First-principles data

1. isolated He⁰–Tl⁰ atom pair, lowest state found, head-on (180° c.m. scattering), c.m. energies: scalar-relativistic MP2 (remark: not checked against measurements; lacks spin-orbit coupling, which matters here) minimum interatomic separation R_min in a collision at 1 eV 1.909 angstrom, minimum interatomic separation R_min in a collision at 3 eV 1.590 angstrom, minimum interatomic separation R_min in a collision at 10 eV 1.255 angstrom, minimum interatomic separation R_min in a collision at 30 eV 0.977 angstrom, minimum interatomic separation R_min in a collision at 100 eV 0.700 angstrom
2. isolated Be⁰–Hg⁰ atom pair, lowest state found, head-on (180° c.m. scattering), c.m. energies: scalar-relativistic Hartree-Fock (remark: not checked against measurements) minimum interatomic separation R_min in a collision at 1 eV 2.120 angstrom, minimum interatomic separation R_min in a collision at 3 eV 1.786 angstrom, minimum interatomic separation R_min in a collision at 10 eV 1.413 angstrom, minimum interatomic separation R_min in a collision at 30 eV 1.117 angstrom, minimum interatomic separation R_min in a collision at 100 eV 0.838 angstrom, minimum interatomic separation R_min in a collision at 300 eV 0.607 angstrom
3. isolated Al⁰–Cu⁰ atom pair, lowest state found, head-on (180° c.m. scattering), c.m. energies: scalar-relativistic MP2 (remark: not checked against measurements) minimum interatomic separation R_min in a collision at 1 eV 1.657 angstrom, minimum interatomic separation R_min in a collision at 3 eV 1.559 angstrom, minimum interatomic separation R_min in a collision at 10 eV 1.364 angstrom, minimum interatomic separation R_min in a collision at 30 eV 1.126 angstrom, minimum interatomic separation R_min in a collision at 100 eV 0.879 angstrom, minimum interatomic separation R_min in a collision at 300 eV 0.671 angstrom
4. isolated Sr⁰–Xe⁰ atom pair, lowest state found, head-on (180° c.m. scattering), c.m. energies: scalar-relativistic CCSD(T) (remark: not checked against measurements) minimum interatomic separation R_min in a collision at 1 eV 2.850 angstrom, minimum interatomic separation R_min in a collision at 3 eV 2.454 angstrom, minimum interatomic separation R_min in a collision at 10 eV 2.051 angstrom, minimum interatomic separation R_min in a collision at 30 eV 1.687 angstrom, minimum interatomic separation R_min in a collision at 100 eV 1.298 angstrom, minimum interatomic separation R_min in a collision at 300 eV 0.977 angstrom
5. isolated Ca⁰–Mo⁰ atom pair, lowest state found, head-on (180° c.m. scattering), c.m. energies: scalar-relativistic MP2 (remark: not checked against measurements) minimum interatomic separation R_min in a collision at 10 eV 1.554 angstrom, minimum interatomic separation R_min in a collision at 30 eV 1.318 angstrom, minimum interatomic separation R_min in a collision at 100 eV 1.041 angstrom, minimum interatomic separation R_min in a collision at 300 eV 0.808 angstrom, minimum interatomic separation R_min in a collision at 1000 eV 0.571 angstrom, minimum interatomic separation R_min in a collision at 3000 eV 0.3908 angstrom
6. an isolated pair of neutral Br and Cs atoms, lowest electronic state found, head-on collision, by centre-of-mass energy: scalar-relativistic CCSD(T) (remark: not checked against measurements) minimum interatomic separation R_min in a collision at 1 eV 2.189 angstrom, minimum interatomic separation R_min in a collision at 3 eV 2.092 angstrom, minimum interatomic separation R_min in a collision at 10 eV 1.878 angstrom, minimum interatomic separation R_min in a collision at 30 eV 1.587 angstrom, minimum interatomic separation R_min in a collision at 100 eV 1.247 angstrom, minimum interatomic separation R_min in a collision at 300 eV 0.951 angstrom
7. isolated N⁰–Au⁰ atom pair, lowest state found, head-on (180° c.m. scattering), c.m. energies: scalar-relativistic MP2 (remark: not checked against measurements) minimum interatomic separation R_min in a collision at 1 eV 1.499 angstrom, minimum interatomic separation R_min in a collision at 3 eV 1.421 angstrom, minimum interatomic separation R_min in a collision at 10 eV 1.279 angstrom, minimum interatomic separation R_min in a collision at 30 eV 1.103 angstrom, minimum interatomic separation R_min in a collision at 100 eV 0.879 angstrom, minimum interatomic separation R_min in a collision at 300 eV 0.678 angstrom
8. an isolated pair of neutral O and As atoms, lowest electronic state found, head-on collision, by centre-of-mass energy: scalar-relativistic r2SCAN (remark: not checked against measurements) minimum interatomic separation R_min in a collision at 1000 eV 0.4038 angstrom, minimum interatomic separation R_min in a collision at 3000 eV 0.2594 angstrom
9. isolated Cr⁰–Sn⁰ atom pair, lowest state found, head-on (180° c.m. scattering), c.m. energies: scalar-relativistic Hartree-Fock (remark: not checked against measurements) minimum interatomic separation R_min in a collision at 1 eV 2.208 angstrom, minimum interatomic separation R_min in a collision at 3 eV 2.015 angstrom, minimum interatomic separation R_min in a collision at 10 eV 1.715 angstrom, minimum interatomic separation R_min in a collision at 30 eV 1.430 angstrom, minimum interatomic separation R_min in a collision at 100 eV 1.130 angstrom, minimum interatomic separation R_min in a collision at 300 eV 0.853 angstrom
10. isolated Li⁰–Br⁰ atom pair, lowest state found, head-on (180° c.m. scattering), c.m. energies: scalar-relativistic PBE0 (remark: not checked against measurements) minimum interatomic separation R_min in a collision at 1 eV 1.461 angstrom, minimum interatomic separation R_min in a collision at 3 eV 1.387 angstrom, minimum interatomic separation R_min in a collision at 10 eV 1.219 angstrom, minimum interatomic separation R_min in a collision at 30 eV 0.972 angstrom, minimum interatomic separation R_min in a collision at 100 eV 0.681 angstrom, minimum interatomic separation R_min in a collision at 300 eV 0.4769 angstrom
11. isolated Si⁰–Cd⁰ atom pair, lowest state found, head-on (180° c.m. scattering), c.m. energies: scalar-relativistic PBE0 (remark: not checked against measurements) minimum interatomic separation R_min in a collision at 1 eV 1.971 angstrom, minimum interatomic separation R_min in a collision at 3 eV 1.815 angstrom, minimum interatomic separation R_min in a collision at 10 eV 1.563 angstrom, minimum interatomic separation R_min in a collision at 30 eV 1.294 angstrom, minimum interatomic separation R_min in a collision at 100 eV 1.015 angstrom, minimum interatomic separation R_min in a collision at 300 eV 0.786 angstrom
12. isolated In⁰–Ir⁰ atom pair, lowest state found, head-on (180° c.m. scattering), c.m. energies: scalar-relativistic MP2 (remark: not checked against measurements) minimum interatomic separation R_min in a collision at 300 eV 0.995 angstrom